When N on O's site next to interstitial H in HfO2 (space group Pca21) (charge -1, spin 1/2, on the O site with 3 Hf at a mean 2.10 Å, about C1 symmetry, nucleus: Hf with 7 O at 2.06 to 2.22 Å, 3.54 Å from the atom with the most spin) is calculated with DD-PBE0 on HSE06 geometries (remark: hardly checked against measurements for such a metal; this charge is never the stable one; the electron may be partly the host's own; the orbital term is left out, and may be large; the isotropic part lacks core polarization), the isotropic ¹⁷⁷Hf hyperfine coupling a is 30.9 MHz and the axial ¹⁷⁷Hf hyperfine coupling b (A∥ = a + 2b) is -0.98 MHz.